Within r²SCAN, Zn$_{\mathrm{Fe}}$ in monoclinic intermetallic FeCo$_8$Ni in Pm, monoclinic (on 1 of 4 sublattice sites) is found to have a substitution energy of -0.07 eV. Within r²SCAN+D3(BJ), In$_{\mathrm{Zn}}$ in monoclinic Ba$_2$ZnNAs in P2$_1$/m, monoclinic (on 1 of 8 sublattice sites) (remark: doubtful: it includes the strain energy of another functional's geometry) is found to have a substitution energy of 0.89 eV. Within r²SCAN+rVV10, Pb substituting for Ta in Ba4Ta2O9 in P63/m (1 in 4) is found to have a substitution energy of 10.29 eV. Within PBEsol, N substituting for Se in stannite Cu2CdSnSe4 in I-42m (1 in 16) is found to have a substitution energy of 2.10 eV. Au substituting for Cu in MgCu2In in P63/mmc (1 in 12) was studied in MACE-MPA-0 (machine-learned potential), where its substitution energy equals -0.63 eV. Ni substituting for Pt in Pt3In2 in P63/mmc (1 in 24) was studied in OFR2 (remark: doubtful: it includes the strain energy of another functional's geometry), where its substitution energy equals 0.63 eV. Y$_{\mathrm{Ba}}$ in rhombohedral intermetallic Ba$_6$IrPt$_2$ in R$\bar{3}$, rhombohedral (on 1 of 24 sublattice sites) was studied in r²SCAN+SOC (remark: doubtful: it includes the strain energy of another functional's geometry), where its substitution energy equals -0.21 eV. Within N12, Te$_{\mathrm{As}}$ in tetragonal indium aluminum arsenide In$_3$AlAs$_4$ in I$\bar{4}$2m, tetragonal (on 1 of 16 sublattice sites) (remark: doubtful: it includes the strain energy of another functional's geometry) is found to have a substitution energy of 0.61 eV. W substituting for Nb in Nb3Ga2C in P4132 (1 in 12) was studied in PBEsol, where its substitution energy equals 1.09 eV. Ge$_{\mathrm{Mo}}$ (site 1 of 2) in delta-molybdenum mononitride in P6$_3$mc, hexagonal (on 1 of 16 sublattice sites) was studied in PET-OMAD-S (machine-learned potential), where its substitution energy equals 3.77 eV. Within LDA, Nb$_{\mathrm{Pb}}$ (6-fold site) in red lead (Pb$_3$O$_4$) (on 1 of 12 sublattice sites) (remark: doubtful: it includes the strain energy of another functional's geometry) is found to have a substitution energy of -5.25 eV. Sn$_{\mathrm{Nb}}$ in cubic intermetallic Nb$_3$Mo$_5$ in Im$\bar{3}$m, cubic (on 1 of 12 sublattice sites) was studied in HSE06, where its substitution energy equals 1.45 eV. S$_{\mathrm{As}}$ in orthorhombic In$_3$AlP$_2$As$_2$ in Cmm2, orthorhombic (on 1 of 8 sublattice sites) was studied in optB88-vdW (remark: doubtful: it includes the strain energy of another functional's geometry), where its substitution energy equals -0.19 eV. Within r²SCAN+D4, Br substituting for Cl in Rb2AuCl in R-3m (1 in 7) is found to have a substitution energy of 0.30 eV. K-site Rb (3-fold site) in K<sub>7</sub>NbAs<sub>4</sub> in Pmn2<sub>1</sub>, #31 (1-in-14 replacement) was studied in r²SCAN, where its substitution energy equals 0.05 eV. Within SevenNet-l3i5 (machine-learned potential), Co substituting for Mn (next to 10 Ir and 2 Mn) in Mn3Ir5 in Cmmm (1 in 12) is found to have a substitution energy of 0.76 eV.